First-principles data

Formula  Space group  Functional  Direct absorption onset at α = 1 μm⁻¹ [eV]  Calculated blueshift of the absorption onset from the bandgap [eV]  Direct absorption onset at α = 10 μm⁻¹ [eV]  α$_{direct}$ at λ = 589 nm [per μm]  Ideal solar conversion efficiency of a 0.5 micron thick PV cell without phonon-assisted absorption [%]
KAc$_2$AlO$_5$  I4/mcm, No. 140  r2SCAN shifted to the HSE06 gap  5.60  0.20  6.45  0.00  0.0
AgMgCrCl6  P-31c  r2SCAN+U shifted to the HSE06 gap  3.36  0.10  3.45  0.00  1.9
Tl$_3$Br$_2$Cl  Immm, No. 71  r2SCAN+rVV10 shifted to the HSE06 gap  2.82  0.03  3.81  0.00  6.5
Ba$_3$ZnGe$_2$O$_8$  P$\bar{3}$m1, No. 164  r2SCAN shifted to the HSE06 gap  5.32  0.17  5.94  0.00  0.0
Ca2CoNbO6  P21/c  r2SCAN+U shifted to the HSE06 gap  3.77  0.20  4.19  0.00  0.4
BaZrSi$_2$O$_7$  P2$_1$/c, No. 14  r2SCAN shifted to the HSE06 gap  6.76  0.09  6.92  0.00  0.0
RbCu$_2$ICl$_2$  P2$_1$/m, No. 11  r2SCAN+rVV10 shifted to the HSE06 gap  3.87  0.34  4.44  0.00  0.4
CaLaMgTaO6  Pc  r2SCAN shifted to the HSE06 gap  5.99  0.10  6.18  0.00  0.0
SrTcF$_6$  R$\bar{3}$, No. 148  r2SCAN shifted to the HSE06 gap  5.95  1.61  7.04  0.00  0.0
MgV2O6  P21  r2SCAN shifted to the HSE06 gap  3.29  0.52  3.49  0.00  2.8
Pb$_4$AtBr$_7$  P3m1, No. 156  r2SCAN+rVV10 shifted to the HSE06 gap  3.32  0.61  3.85  0.00  3.7
TlAlThS4  P21/m  r2SCAN+rVV10 shifted to the HSE06 gap  3.50  0.44  4.10  0.00  1.0